- cesium chromium trichloride (C2/m, monoclinic): DFT (PBEsol) (remark: not the ground state; doubtful: the gap is so narrow that the bands may be crossed or inverted) calculated VBM–CBM gap 0.12 eV
- SiO2 (Fddd), neutral Si vacancy, 36-atom cell: DFT (PBEsol) cell spin magnetic moment 3.999 μ_B, largest atomic spin magnetic moment 0.798 μ_B
- hexagonal diamond silicon, (0001) facet, 6.3 Å thick hydrogen-passivated film: DFT (PBEsol) distance between the slab's top and bottom atomic planes, not counting H 3.901 angstrom, d_min (non-H atoms only) 2.340 angstrom
- Y2Sc3N5 (C2/m, monoclinic), Zr at the Sc position (site 1 of 2), 1 in every 9 substituted: DFT (PBE) (remark: doubtful: it includes the strain energy of another functional's geometry) substitution energy E_sub -0.50 eV
- MgCuSb (I-4m2, tetragonal), neutral vacancy on the Cu sublattice, referenced to the elemental phases, 24 atoms per supercell, biaxial ε_∥ = -1.5% in (001): MACE-MPA-0 (machine-learned potential) energy of formation 0.04 eV
- In5GaAs5Sb (P3m1, trigonal), neutral vacancy on the In sublattice (site 1 of 5), 48-atom supercell, elemental reference states: PBE+D3(BJ) (remark: doubtful: it includes the strain energy of another functional's geometry) energy of formation 2.19 eV
- yttrium disilicate, slab model of the (110) surface, around 11 angstroms thick, outermost oxygen swapped out for selenium: HSE06@PBE IP 7.21 eV
- ordered Cd0.5Hg0.5Te0.875Se0.125 (P3m1, trigonal): Stillinger-Weber (force field) Hill shear modulus 17.90 GPa, Young's modulus E in the Hill approximation 47.25 GPa, elastic stiffness c11 68.87 GPa, elastic stiffness c12 32.52 GPa, elastic stiffness c13 29.48 GPa, elastic stiffness c33 72.20 GPa
- As2Se3, neutral As vacancy (3-fold site) in a sheet, 30-atom cell: DFT-LDA (remark: doubtful) cell spin magnetic moment 0.150 μ_B, largest atomic spin magnetic moment 0.015 μ_B
- SnPbS2 (P4/mmm, tetragonal), (110) facet, 5.9 Å thick film: DFT (PBEsol) calculated VBM–CBM gap 1.29 eV [lab value: bulk SnPbS2 (Pnma): optical gap 1.05 eV]
- GaAl4P5 (R3m), (11-20) surface, 3.9 Å film: PBE+D4 calculated VBM–CBM gap 2.27 eV
- rutile magnesium fluoride, O at the F position, doped with 25% oxygen and biaxially strained by -2.4% in the (001) plane: DFT (PBEsol) calculated widest gap in the density of states around E_F 4.995 eV, calculated highest occupied to lowest unoccupied eigenvalue gap 0.416 eV [lab value: undoped MgF2 (P42/mnm): band gap 12.2 eV]
- ordered HfSnS1.5Se2.5 (Cm, monoclinic), isolated sheet, 1L: PBE+D3(BJ) hole conductivity effective mass (directional harmonic mean) 0.325 m_e
- molybdenum diselenide (P6_3/mmc, hexagonal), P at the Se position, doped with 25% phosphorus and biaxially strained by -3% in the (0001) plane: PBE+D3(BJ) lattice constant a 3.180 angstrom, unit cell dimension c 12.42 angstrom, mean distance between the dopant and its 3 nearest neighbours 2.422 angstrom, volumetric strain based on volume per atom -3.442 %
- MoPBr (R3m, rhombohedral), isolated sheet, 4 monolayers: PBE+D3(BJ) (remark: doubtful) E_vac − E_F 3.59 eV
- TaWMoP3 (Amm2), (010) surface, 9.7 Å film: DFT (r2SCAN) (remark: doubtful: it includes the strain energy of another functional's geometry) E_surf 2.61 J m-2
- indium (I4/mmm, tetragonal), (110) facet, 14.6 Å thick film: DFT (PBE) DOS near E_F (about ±0.2 eV) 0.441 states/eV per atom
- 2H-tungsten disulfide (P6_3/mmc, hexagonal), isolated sheet, 2 monolayers: optB88-vdW energy of cleavage 0.46 J m-2
- YZrCl2, neutral Y-on-Zr antisite in a sheet, 36-atom supercell, elemental reference states: DFT (PBE) energy of formation -0.51 eV
- InI (Cmcm): LDA (VWN) calculated direct gap E_g,dir 1.252 eV
- Ca2NiH4 (Cmmm, orthorhombic), Pb at the Ca position, 1 in every 8 substituted: DFT (PBE) DOS near E_F (about ±0.4 eV) 0.286 states/eV per atom
- CsCl-type SiCo, (110) facet, 13.8 Å thick film: DFT (r2SCAN) net magnetic moment μ 0.40 μB per atom
- wurtzite indium arsenide, (10-10) facet, 3.7 Å thick film: HSE06+D3(BJ) CBM depth below vacuum 3.38 eV [lab value: InAs (F-43m): electron affinity 4.9 eV (300 K)]
- TaWTe4 (Cm, monoclinic): PBE+D3(BJ) DOS near E_F (about ±0.2 eV) 0.509 states/eV per atom